Calculated properties

Crystal, Space group, System, Functional, Mean surface energy [J/m²], Mean tensile surface stress averaged over directions [N/m]
hexagonal N₂Ti₃Zn, P6₃/mmc, "(0001) surface plane, Zn-terminated, with Ti beneath and, on the other side, Ti-terminated, with N beneath", DFT-r2SCAN, 1.92, 1.2
ZrNiAl-type AlPdTb, -, "(0001) surface plane, Tb₃Pd-terminated, with Pd₂Al₃ beneath and, on the other side, Pd₂Al₃-terminated, with Tb₃Pd beneath", DFT-r2SCAN, 1.60, 0.6
tetragonal zirconium monosulfide (ZrS), I4₁md, "(103) surface plane, Zr-terminated, with ZrS beneath and, on the other side, S-terminated, with ZrS beneath", DFT-r2SCAN, 1.62, 1.8
tetragonal As₄BeGe₂Zn, I4̄2m, "(001) surface plane, BeZn-terminated, with 2 As beneath and, on the other side, terminated by 2 As, with 2 Ge beneath", DFT-r2SCAN, 0.90, 0.8
hexagonal As₁₂Ni₁₆Y₅Zr₃, P6̄2m, "(112̄0) surface plane, Y₂Ni₃-terminated, with ZrAs₂ beneath and, on the other side, terminated by 2 Ni, with 2 Y beneath", DFT-r2SCAN, 1.45, -0.6
orthorhombic Ag₃Sn, Imm2, "(101) surface plane, AgSn-terminated, with 2 Ag beneath and, on the other side, terminated by 2 Ag, with AgSn beneath", DFT-r2SCAN, 0.54, 1.4
monoclinic Ni₄P₄Ti₃, Pm, "(100) surface plane, Ti-terminated, with Ni and 2 P beneath and, on the other side, Ni-terminated, with P beneath", DFT-r2SCAN, 1.78, -0.3
triclinic O₁₈Ru₇Sr₂, P1̄, "(001) surface plane, O-terminated, with Ru beneath and, on the other side, O-terminated, with Sr beneath", DFT-r2SCAN, 0.95, -0.6
rhombohedral BaNi₄O₈, R3̄m, "(011̄2) surface plane, O-terminated, with O and 2 Ni beneath and, on the other side, terminated by 2 O, with BaNi₂ beneath", DFT-r2SCAN, 0.73, 2.0
BaScPd2Ga2, P-3m1, "(10-11) surface, ending in Sc over Pd and, on the other side, ending in Pd over BaGa2", DFT-r2SCAN, 1.02, 0.0
tetragonal CaGe₂Pt₂, P4/nmm, "(101) surface plane, PtGe-terminated, with PtGe and PtGe beneath and, on the other side, terminated by 2 Ca, with PtGe beneath", DFT-r2SCAN, 0.98, 1.1
rhombohedral BiMgO₃, R3, "(101̄1) surface plane, terminated by half a plane of O, with Bi beneath and, on the other side, terminated by half a plane of O, with Mg beneath", DFT-r2SCAN, 0.94, 0.2